First-principles data

Al5AsO9 (space group P-3) | r²SCAN+rVV10 | magnetic moment: 0.0 μB/atom
BaMn2Sb2 (space group P-3m1) | r²SCAN+rVV10 | magnetic moment: 0.0 μB/atom
BaSi4 (space group R-3m) | DFT-r2SCAN | computed band gap: 0.0 eV
Cu3NiS8 (space group R-3) | DFT-r2SCAN | volume: 16 Å³/atom
hafnium fluoride (space group P4_2/m) | DFT-r2SCAN | magnetic moment: 0.0 μB/atom
KTl4Se2I (space group I4/mcm) | DFT-HSE06 | computed band gap: 0.7 eV
MnZrN2 (space group P2/c) | DFT-r2SCAN | largest atomic moment: 4.07 μB | magnetisation: 0.00 T | lead of parallel spins over the best other order: -76 meV per magnetic atom
Rb2TiOCl4 (space group P4mm) | r²SCAN+rVV10 | magnetic moment: 0.0 μB/atom
Ca2ZnWN4 (space group I-4) | r²SCAN with independent particles and HSE06's gap | electronic permittivity by independent particles: 5.41 | Abbe number: 17.5 | spread of the onset of absorption between polarisations: 0.01 eV | limiting solar efficiency of a film 500 nm thick: 0.0 % | absorption coefficient at 589 nm: 0.00 per μm
CsZnPO4 (space group Pnma) | r²SCAN+rVV10 | computed band gap: 4.8 eV
1T-platinum disulphide (space group P-3m1) | r²SCAN+D4 | electron effective mass: 0.36 m_e
ZnBe4S5 (space group Imm2), temperature: 300, bands: hse06, carriers: holes, doping: 19 | AMSET (r²SCAN's bands fitted to HSE06's, with spin-orbit coupling) | mobility of holes at 300 K by AMSET along the second-best axis: 69 cm²/(V s) | share of polar phonons in the pure crystal's scattering of holes at 300 K: 81 % | rate at which polar phonons scatter holes in the pure crystal at 300 K: 19.9 per ps | mobility with 10¹⁹ holes per cm³ at 300 K by AMSET: 38 cm²/(V s) | conductivity with 10¹⁹ holes per cm³ at 300 K by AMSET: 62 S/cm | Seebeck coefficient with 10¹⁹ holes per cm³ at 300 K by AMSET: 309 μV/K
Ca4Ga3Si5 (space group P-6m2) | DFT-r2SCAN | chroma C*: 14 | lightness L*: 64 | redness a*: -3 | yellowness b*: -14 | least plasma energy over polarisations: 2.66 eV | share of sunlight that a flat surface absorbs: 51 %
Tl2PO3 (space group Pbca) | DFT-HSE06 | computed least direct gap: 3.46 eV
TmZn2 (space group Imma) | DFT-r2SCAN | formation energy: -0.5 eV/atom
LuSI (space group R-3m), temperature: 300, carriers: holes, doping: 19 | phonons at Γ and the response to a field (r²SCAN+rVV10) | static permittivity, as AMSET was given it: 9.3 | polar phonon's effective energy: 22 meV